Within rev-vdW-DF2, the band of the O-H stretch of OH bonded to Si (2 modes per cell) at the reacting site before the step O-SiMe3* + AlCl3 → O-AlCl2* + SiMe3Cl (earlier: SiMe3(NMe2) binds at O-H and loses NMe2 as HNMe2) on SiO2(101) (α-cristobalite, 4.9 single silanols/nm²) (1.6 nm² per periodic cell) is found to have an average interatomic distance in the bonds that stretch of 0.975 Å.
gaseous Fe(acac)3 (name: tris(acetylacetonato)iron) was studied in G0W0@ωB97X-D3(BJ)//ωB97X-D3(BJ) (remark: not checked against measurements), where its EB of occupied level 13 (numbered from the HOMO, degenerate levels grouped) equals 12.7 eV, its EB of occupied level 14 (numbered from the HOMO, degenerate levels grouped) equals 12.8 eV, its EB of occupied level 15 (numbered from the HOMO, degenerate levels grouped) equals 12.9 eV, its EB of occupied level 16 (numbered from the HOMO, degenerate levels grouped) equals 13.4 eV, its EB of occupied level 17 (numbered from the HOMO, degenerate levels grouped) equals 13.5 eV and its EB of occupied level 18 (numbered from the HOMO, degenerate levels grouped) equals 14.0 eV.
Substitutional Au in diamond (C) (charge 0, spin 3/2, about Td symmetry, nucleus: C with 4 C at 1.52 to 1.55 Å, 3.94 Å from the atom with the most spin, mean of 12 alike) was studied in r2SCAN on HSE06 geometries (remark: in a test radical the isotropic part was over 25% off the all-electron value), where its ¹³C isotropic hyperfine parameter a_iso equals 13.0 MHz and its dipolar ¹³C hyperfine coupling constant T (A∥ = a_iso + 2T) equals 1.46 MHz.
Within r2SCAN+rVV10 on rescaled rev-vdW-DF2 geometries, Ta-for-N substitution at one site in the top plane of the N-terminated epsilon-TaN(10-11) surface (structural relaxation displaces tantalum from the site) (remark: the same calculation in rev-vdW-DF2 missed its lab check on pure metals; reference state: metastable, as a structure with a displaced host atom lies over 1 eV lower) is found to have a solute segregation energy (zero at the corresponding site 4.8 Å deep, negative where this site is more stable) of -6.58 eV.
Within PBEsol ΔSCF on r2SCAN+rVV10 geometries, an N atom (in C7H13N2Ti; bonded to 2 H and Ti; accepting an H bond from N, donating an H bond to N) of the adsorbed product of the step N-Ti(C5H5)(NMe2)2* + NH3 → N-Ti(C5H5)(NH2)(NMe2)* + HNMe2 (earlier: TiCp(NMe2)3 binds at N-H and loses NMe2 as HNMe2) on TiN(111) slab capped by a complete layer of NH in place of the next N plane (surface coverage 1.08 nm⁻²) (remark: its lab check passed, but had no case like this; an idealized termination; the product may have lower forms; the hole is probably overscreened in this small cell) is found to have a BE(N 1s) relative to the Fermi edge with single-line experimental calibration of 398.20 eV and a N 1s core-level shift with respect to the substrate line of 0.76 eV.
Within HISS, a Ga-on-Ti substitution in rutile O2Ti (net magnetization 2 μB (q = +1), 1 μB (q = 0)) (remark: depends on the cell's size; the host also self-traps holes; from an extrapolated curve; such barriers missed their lab check, and real ones can be far lower) is found to have a classical barrier for hole capture at charge state 0 (configuration-coordinate diagram) of 0.09 eV and an Eb (Marcus), hole capture, q = 0 of 0.09 eV.
Within LAK on r2SCAN geometries, an O atom (bonded to 2 In and 1 Ga at 1.83 to 2.20 Å) in amorphous InGaO_x (In/Ga = 2/1) (quenched structure 3, no defects) (remark: such values missed their lab check; a learned potential made the glass; the sign means little, as η is near 1) is found to have a ¹⁷O C_Q of -4.22 MHz.
Within rev-vdW-DF2, an ordered monolayer of the thiol C6H5F9S (R-SH → RS* + ½ H2, R = 1H,1H,2H,2H-perfluorohexyl) on (111) face of bare platinum (Γ = 3.75 molecules nm⁻², 1/cell) (remark: this kind of calculation missed its lab check; such tilts were far too large) is found to have a tail-group tilt (from surface normal) of 37 °.
The band of the bend of NH bonded to Al and Si (one mode per cell) at the reacting site after the step N-H* + SiMe3(NMe2) → N-SiMe3* + HNMe2 on AlN(10-10), with one NH2 on each top Al and one H on each top N (0.9 nm² cell) was studied in GGA-PBEsol (remark: not checked against measurements; the product may have lower forms; rough, from few k-points), where its IIR per cell (in-plane, x + y) equals 2.7 km/mol.
A Si atom (in a molecule with no bond to the surface; bonded to N and 3 C) of intact adsorbed SiMe3(NEt2) on am-Al2O3 with a surface OH concentration of 7.2 per nm² (surface coverage 0.90 nm⁻²) was studied in r2SCAN on r2SCAN+rVV10 geometries (remark: one small patch, and a learned potential made the glass; the surface is metastable, as it has a lower form), where its ground-state Bader charge of Si equals 2.85 e, its final-state Bader charge of Si, including the core-hole charge equals 2.08 e and its core-hole-induced increase in the adsorbate's Bader electron count (overestimates CT) equals 0.07.
Within GGA-PBEsol, migration of N atoms along the symmetric Σ7 [-111] tilt grain boundary on the (321) plane in fcc Ir (remark: the same calculation in r2SCAN missed its lab check) is found to have an activation enthalpy of diffusion in the [-111] direction, including any defect formation enthalpy of 0.90 eV, an activation enthalpy of diffusion in the [1-45] direction, including any defect formation enthalpy of 1.14 eV, a change in diffusion activation energy from bulk to boundary (direction of lowest activation energy) of -1.21 eV and a Qgb,min − Q_bulk + E_seg of -2.47 eV.
Within LAK, interstitial F in an amorphous HfO2/amorphous SiO2 stack between TiN(001) electrodes with 1.7 extra O per nm² (2.0 Å from the electrode's outer plane at interface 2 (with the amorphous SiO2), 8.6×10¹³ per cm²) (remark: one site in one model; not checked against measurements) is found to have a defect formation energy, EF set by the metal electrode, μ from the total energy of the F2 molecule of -4.41 eV.
Within LAK on r2SCAN geometries, an O atom (bonded to 1 In, 2 Ga and 1 Zn at 1.88 to 2.27 Å) in amorphous indium gallium zinc oxide with an atomic ratio of In:Ga:Zn = 1:4:1 (quenched structure 8, no defects) (remark: such values missed their lab check; a learned potential made the glass) is found to have a ¹⁷O C_Q of 1.62 MHz.
Within r2SCAN+rVV10, a Si atom (bonded to 3 C and N; one of 2 alike) of intact adsorbed SiMe3(NHSiMe3) on Si0.5Ge0.5(100)-p(2×2) (clean, asymmetric-dimer model) (surface coverage 0.82 nm⁻²) (remark: one random arrangement of the alloy) is found to have a minimum Si–C bond length of 1.84 Å, a maximum Si–C bond length of 1.87 Å, a bond distance R(Si–N) of 1.86 Å and a height along the surface normal, measured from the adsorbate-free slab's topmost heavy atom of 2.3 Å.
hydrolysis of the Ge–O bond of Ge(OH)3-OSiH3 (a cluster model of SiGe oxide) in aqueous solution (model with 6 extra explicit waters, reacting associatively in pure water) was studied in r2SCAN-D4/SMD//B3LYP-D4 (remark: this method missed its lab check), where its G(reactant complex) − G(separated reactants) at 25 °C equals 5.9 kJ/mol, its relative free energy ΔG of the adduct IM1 at 25 °C (separated reactants taken as zero) equals 15.7 kJ/mol, its ΔG of the second intermediate vs. separated reactants (adduct, 25 °C) equals 21.6 kJ/mol, its ΔG(separated reactants → H-transfer TS3) at 25 °C equals 26.2 kJ/mol, its Gibbs energy ΔG at 25 °C of the third intermediate (an adduct) referenced to infinitely separated reactants equals 28.9 kJ/mol and its relative Gibbs energy of TS4 (Ge-O bond breaking, 25 °C, separated reactants set to zero) equals 34.6 kJ/mol.
Mg-doped polar orthorhombic Hf0.5Zr0.5O2 (Pca2₁) with Mg on 6.25% of cation sites and charge-compensating vacancies on 3.12% of O sites (epitaxially strained to the (111) plane of the polar phase at +2% biaxial strain, in its own lowest-energy orientation, single Hf15Zr15Mg2O62 SQS) was studied in GGA-PBEsol (remark: not checked against measurements), where its shortest pseudocubic lattice parameter equals 5.083 Å, its intermediate pseudocubic lattice constant equals 5.118 Å and its longest edge of the pseudocubic cell equals 5.217 Å.